Simulation summary

IrPtGeSi [Pm] ((001)-plane biaxial strain: +3.6%) was studied in PBE, where its electronic DOS in a window of about ±0.2 eV centered on the Fermi energy equals 0.192 states/eV per atom, its E_strain equals 34.38 meV atom⁻¹ and its average of the two in-plane principal stresses (tension taken as positive) equals 9.170 GPa.
Within PW91, NbRu [R-3m] (remark: doubtful: it includes the strain energy of another functional's geometry) is found to have an E − E(CsCl-type) of 219.5 meV atom⁻¹.
TaNbS3Se [P3m1] ((0001)-plane biaxial strain: +1.6%) was studied in LDA (VWN), where its electronic DOS in a window of about ±0.2 eV centered on the Fermi energy equals 0.864 states/eV per atom.
AlGaP2 [P3m1] ((0001)-plane biaxial strain: -2%) was studied in PBE+D4, where its harmonic average of the effective mass of holes over crystal directions equals 0.322 m_e.
NaLiNi2O4 [Imma] was studied in PBE+U, where its a equals 5.887 angstrom, its cell parameter along the b axis equals 6.073 angstrom and its lattice constant c equals 8.383 angstrom.
Co2Pt3PdNi2 [Pmm2] (-3% biaxial strain in (100), no Poisson relaxation) was studied in PBE, where its avg. NN distance r_NN equals 2.551 angstrom, its minimum distance from Pd to its nearest neighbors equals 2.579 angstrom and its longest Pd bond length in the first coordination shell equals 2.699 angstrom.
Within MACE-MPA-0 (machine-learned potential), Na4Ag4Se2TeS [I4mm] (under uniaxial strain of +1.6% in the [100] direction) is found to have a V/N of 22.9 Å³ per atom.
Within PET-OMAD-S (machine-learned potential), GeWO5 [I4mm] is found to have a V/N of 16.1 Å³ per atom.
CoAg [R-3m] was studied in PBE, where its V/N equals 14.6 Å³ per atom.
Li2AgBi [Fm-3m] was studied in LDA, where its computed energy gap equals 0.00 eV.
Within RPBE, Mn2SSe [C222] (under +2.25% shear between [001] and [100]) is found to have a highest spin moment of any atom of 4.210 μB.
CoAl2 [P-3m1] (under 8 GPa) was studied in LDA, where its V/N equals 12.3 Å³ per atom.
Within PBE0@PBE, HfSnO4 [P2_1/m] is found to have a computed energy gap of 5.11 eV.
NbP2 [I4/mmm] was studied in MACE-MPA-0 (machine-learned potential), where its Hill-averaged shear modulus G_H equals 100.1 GPa, its polycrystalline Young's modulus (Hill) equals 261.3 GPa, its stiffness matrix element C11 equals 364.5 GPa, its stiffness matrix element C12 equals 184.0 GPa, its stiffness matrix element C13 equals 125.2 GPa and its stiffness matrix element C33 equals 407.3 GPa.
Within r2SCAN, Ni2AgSn [Fm-3m] is found to have a V/N of 14.3 Å³ per atom.
Within PBE+D3(BJ), Fe2SeTe [P4/nmm] (under uniaxial strain of +2% in the [110] direction) is found to have a net spin moment of 0.93 μ_B/atom.
Within SevenNet-l3i5+D3(BJ) (machine-learned potential), Sc3GaN4 [P-3m1] is found to have a V/N of 12.7 Å³ per atom.
RuCoSi2 [P4/mmm] (-1.5% biaxial strain in the (001) plane) was studied in PBEsol, where its electronic DOS in a window of about ±0.2 eV centered on the Fermi energy equals 0.504 states/eV per atom, its E_strain equals 8.265 meV atom⁻¹ and its average of the two in-plane principal stresses (tension taken as positive) equals -7.458 GPa.
InGaP2 [P3m1] (under uniaxial strain of -1% in the [0001] direction) was studied in CHGNet 0.3.0 (machine-learned potential), where its E_strain equals 0.362 meV atom⁻¹ and its uniaxial stress (tension positive) equals -0.456 GPa.
Within PBE, Mg5S3Se2 [R3m] is found to have a harmonic average of the effective mass of holes over crystal directions of 0.759 m_e.
Within PBEsol, TaTiN2 [P-6] (+0.75% biaxial strain in the (0001) plane) is found to have a V/N of 10.8 Å³ per atom.
Within WC, NbTaN2 [P-6m2] (using the HfTaN2 cell parameters) is found to have an electronic DOS in a window of about ±0.2 eV centered on the Fermi energy of 0.206 states/eV per atom and an average Fermi velocity of 4.810 10⁵ m/s.
Within PBEsol, a nanosheet of MoO3 (biaxial in-plane strain ε = +1.2%) is found to have an ionization potential (IP) of 8.54 eV.
A nanosheet of WMoTe4 was studied in PBE, where its formation energy per atom equals -0.08 eV/atom.